Calculated properties

LAK on r²SCAN geometries predicts that an O atom (bonded to 1 Ga and 2 Zn; 3.12 Å from the defect) at an O vacancy (charge +2; the missing O was bonded to 1 Ga and 2 Zn; nearest metals Zn at 2.6 Å, Zn at 2.8 Å, Zn at 2.9 Å, Ga at 2.9 Å and Ga at 3.5 Å) in InGaZnO4 in the amorphous state (remark: such values missed their lab check; a learned potential made the glass) has a C_Q(¹⁷O) of 5.57 MHz.
LDA gives monoclinic (P21/c) ZrO2 with In on 3.12% of the cation sites and Nb on 3.12% of the cation sites (stress-free, one quasi-random Zr30InNbO64 cell) a mean static dielectric constant at fixed strain of 19.8, a lowest principal static dielectric constant at constant strain of 16.1, an intermediate principal low-frequency dielectric constant at constant strain, ionic plus electronic of 20.7 and a largest principal low-frequency dielectric constant, clamped (fixed strain) of 22.7.